First-principles data

CuIn2AsSe2 in I-4m2, Br substituting for Se, 1 in 10 by DFT-r2SCAN → lattice constant a 4.256 Å, lattice constant c 17.58 Å, mean distance from the doped site to its 4 nearest neighbours 2.911 Å, change in volume per atom 2.485 %
MgCdTe2 in Pmc21 by DFT-HSE06 → lattice constant a 4.614 Å, lattice constant b 7.959 Å, lattice constant c 7.529 Å
Ge3Sb2SeTe5 in Cm by r2SCAN+rVV10 → lattice constant a 7.193 Å, lattice constant b 4.153 Å, lattice constant c 21.28 Å
Zr4Mo4CN7 in Pm by DFT-r2SCAN → lattice constant a 5.235 Å, lattice constant b 3.028 Å, lattice constant c 11.43 Å
Lu4NiGa12 in Im-3m, Zr substituting for Lu, 1 in 8 by DFT-r2SCAN → lattice constant a 8.372 Å, mean distance from the doped site to its 12 nearest neighbours 2.952 Å, change in volume per atom -0.635 %
YScCSe in R3m by DFT-HSE06 → lattice constant a 3.598 Å, lattice constant c 19.39 Å, density 5.152 g/cm³, mean distance to the nearest neighbour 2.511 Å, shortest distance between two atoms 2.396 Å
Mo-Mn-Ni compound MoMnNi14 in P4/mmm, Fe substitutional on Ni (FeNi) (site 1 of 5), 1 in 28 by DFT-r2SCAN → lattice constant a 4.996 Å, lattice constant c 7.062 Å, mean distance from the doped site to its 12 nearest neighbours 2.483 Å, change in volume per atom 0.322 %
Zn-In compound ZnIn2 in Fm-3m, Cd substitutional on In (CdIn), 1 in 16 by DFT-r2SCAN → lattice constant a 6.531 Å, mean distance from the doped site to its 4 nearest neighbours 2.821 Å, change in volume per atom -0.517 %
β-Ge3N4 in P63/m, Zn substituting for Ge, 1 in 18 by DFT-r2SCAN → lattice constant a 8.069 Å, lattice constant c 3.085 Å, mean distance from the doped site to its 4 nearest neighbours 1.937 Å, change in volume per atom 1.165 %
barium gold arsenide (Ba2Au5As3) in P-4m2 by DFT-r2SCAN → lattice constant a 4.975 Å, lattice constant c 9.730 Å, density 10.23 g/cm³, mean distance to the nearest neighbour 2.801 Å, mean distance from As to its 4 nearest neighbours 2.652 Å
Ta-Ag-Al compound Ta2AgAl3 in P6_3/mmc by DFT-r2SCAN → lattice constant a 5.193 Å, lattice constant c 8.111 Å, density 9.655 g/cm³, mean distance to the nearest neighbour 2.647 Å, shortest distance between two atoms 2.499 Å
wurtz-stannite MgCu2SiSe4, Ca substitutional on Mg (CaMg), 1 in 8 by DFT-HSE06 → lattice constant a 8.055 Å, lattice constant b 6.834 Å, lattice constant c 6.539 Å, mean distance from the doped site to its 4 nearest neighbours 2.822 Å, change in volume per atom 0.894 %
M-type LuTaO4 in C2/c, As substituting for Ta, 1 in 4 by DFT-r2SCAN → lattice constant a 7.122 Å, lattice constant b 10.87 Å, lattice constant c 5.054 Å, mean distance from the doped site to its 4 nearest neighbours 1.713 Å, change in volume per atom -0.664 %
Li2BrI in Cm by DFT-HSE06 → lattice constant a 14.36 Å, lattice constant b 4.348 Å, lattice constant c 7.503 Å, density 3.182 g/cm³, mean distance to the nearest neighbour 2.596 Å, β of the conventional cell 100.5 °
SrRuNiO6 in P312, Mn substituting for Ru, 12.5% Mn by DFT-PBEsol → lattice constant a 4.986 Å, lattice constant c 5.305 Å, mean distance from the doped site to its 6 nearest neighbours 1.833 Å, change in volume per atom -0.745 %
Ca-La-Au-Cu compound CaLaAuCu in F-43m, Y substitutional on Ca (YCa), 1 in 8 by DFT-PBEsol → lattice constant a 7.201 Å, mean distance from the doped site to its 8 nearest neighbours 3.005 Å, change in volume per atom 0.171 %